Computed values

compound	symmetry	system	functional	remark	result
Si-terminated bare CoSi2(111) surface (outermost trilayer Si-Co-Si)	-	O atom (bonded to Mo, and to Si of the surface) of intact adsorbed MoOCl4, surface concentration Γ = 0.91 nm⁻²	RPBE ΔSCF on r²SCAN+rVV10 geometries	not checked against measurements; partly dissociated, with a bond stretched by over 18%; at best metastable, as a reacted form is lower	O 1s binding energy shift relative to O bonded to Mo in gas-phase MoOCl4 (work function of the adsorbate-free surface added) -3.90 eV
amorphous Ga-Zn mixed oxide with a molar Ga-to-Zn ratio of 2:1	-	O atom (neighbours Ga at 1.88 Å (which has 4 O), Ga at 1.91 Å (4 O), Ga at 1.91 Å (4 O); 2.65 Å from the defect) at interstitial H (charge -1; as H on metal; nearest metals Zn at 1.7 Å, Zn at 1.7 Å, Ga at 2.5 Å, Ga at 3.1 Å and Ga at 3.3 Å)	HSE06 ΔSCF on r²SCAN geometries	not checked against measurements; a learned potential made the glass; usually not the lowest form at this charge; includes a lasting rearrangement of the glass; without the cell's charged background, about 0.2 eV higher per unit of positive charge	O 1s core-level shift (CLS) from the mean O binding energy in the pristine film 0.59 eV
cubic Sc2O3	Ia-3	vacancy of O next to a vacancy of Sc, charge -3, on the Sc site with 6 O at 2.12 Å, atom: O with 3 Sc at 1.97 to 2.08 Å, 2.4 Å from the defect	r²SCAN ΔSCF	such values missed their lab check	O 1s XPS chemical shift relative to the defect-free host -1.40 eV; initial-state O 1s binding-energy shift with respect to the pristine crystal -1.32 eV; final-state relaxation contribution to the O 1s BE shift from the perfect-lattice value -0.08 eV
GaN	-	(O_N + Sc_Ga) complex, charge +1, atom: O with 3 Ga at 2.01 to 2.03 Å and 1 Sc at 2.08 Å, part of the defect	PBEsol ΔSCF on r²SCAN geometries	such values missed their lab check	O 1s BE shift referenced to the oxygen-on-nitrogen defect with charge +1 -0.09 eV
amorphous Ga-Zn oxide (Ga:Zn = 1:1)	-	O atom (of a hydroxyl; neighbours Ga at 1.86 Å (which has 4 O), Zn at 1.97 Å (4 O); H at 0.986 Å; 0.99 Å from the defect) at interstitial H (charge +1; as a hydroxyl; nearest metals Ga at 2.4 Å, Zn at 2.4 Å, Ga at 2.7 Å, Ga at 2.7 Å and Zn at 2.9 Å)	r²SCAN ΔSCF	a learned potential made the glass; includes a lasting rearrangement of the glass; without the cell's charged background, about 0.2 eV higher per unit of positive charge	O 1s core-level shift (CLS) from the mean O binding energy in the pristine film 1.33 eV
Cl:Si0.5Ge0.5(100)-(2×1) with both atoms of every dimer singly Cl-terminated	-	O atom (bonded to Ru; one of 2 alike) of intact adsorbed RuO4, surface concentration Γ = 0.82 nm⁻²	PBEsol ΔSCF on r²SCAN+rVV10 geometries	not checked against measurements; one random arrangement of the alloy; at best metastable, as a reacted form is lower; a bond of the surface opens; less sure, as electrons probably drifted into a level that the hole pulls down	chemical shift ΔE_b of the oxygen 1s binding energy relative to oxygen bonded to ruthenium in RuO4 vapour -3.36 eV
a-InGaZnO (In:Ga:Zn = 2:3:1)	-	O atom (neighbours Ga at 1.81 Å (which has 4 O), In at 2.14 Å (5 O), In at 2.17 Å (4 O); 3.38 Å from the defect) at an O vacancy (charge 0; the missing O was bonded to 3 In; nearest metals In at 1.8 Å, In at 2.0 Å, In at 2.5 Å, Zn at 3.4 Å and Ga at 3.5 Å)	LAK ΔSCF on r²SCAN geometries	not checked against measurements; a learned potential made the glass	O 1s core-level shift (CLS) from the mean O binding energy in the pristine film -0.79 eV
amorphous In-Ga-Zn oxide (In:Ga:Zn = 1:4:1)	-	O atom (neighbours Ga at 1.81 Å (which has 4 O), Zn at 1.89 Å (4 O), Zn at 1.98 Å (5 O)), defect-free, quenched sample 5	HSE06 ΔSCF on r²SCAN geometries	not checked against measurements; a learned potential made the glass	O 1s core-level shift (CLS) from the mean O binding energy in the pristine film -0.41 eV
amorphous In-Ga mixed oxide with a molar In-to-Ga ratio of 1:1	-	hydroxyl's O at an O vacancy holding two H (charge +2)	LAK ΔSCF on r²SCAN geometries	a learned potential made the glass; without the cell's charged background, about 0.2 eV higher per unit of positive charge; some sites aren't minima in HSE06	average O 1s binding energy shift of 8 sites with respect to the O average in the defect-free film 1.62 eV; minimum ΔE_B(O 1s) over 8 sites, referenced to the mean for O in the defect-free film 1.32 eV; E_b(O 1s, highest of 8 sites) − E_b(O 1s, defect-free film mean) 1.80 eV
amorphous Ta2O5 with a surface OH density of 4.7 nm⁻²	-	O atom (bonded to H and C, and to Ta of the surface) of intact adsorbed MeOH, surface concentration Γ = 0.79 nm⁻²	HSE06 ΔSCF on r²SCAN+rVV10 geometries	not checked against measurements; one small patch, and a learned potential made the glass; the surface is metastable, as it has a lower form	O 1s CLS (ref. O bonded to H and C in MeOH gas) -0.26 eV
pristine GaAs (110) facet	-	O atom (bonded to Ru) of intact adsorbed RuO4, surface concentration Γ = 0.74 nm⁻²	r²SCAN ΔSCF on r²SCAN+rVV10 geometries	not checked against measurements; partly dissociated, with a bond stretched by over 18%; a bond of the surface opens; less sure, as electrons probably drifted into a level that the hole pulls down	chemical shift ΔE_b of the oxygen 1s binding energy relative to oxygen bonded to ruthenium in RuO4 vapour -3.82 eV; final-state contribution to the O 1s core-level shift relative to O bonded to Ru in gas-phase RuO4 -3.21 eV
amorphous In-Zn mixed oxide with a molar In-to-Zn ratio of 2:1	-	O atom (neighbours In at 2.08 Å (which has 5 O), In at 2.15 Å (6 O), In at 2.19 Å (6 O), In at 2.23 Å (6 O)), defect-free, melt-quenched sample 4	r²SCAN ΔSCF	not checked against measurements; a learned potential made the glass	O 1s core-level shift (CLS) from the mean O binding energy in the pristine film 0.06 eV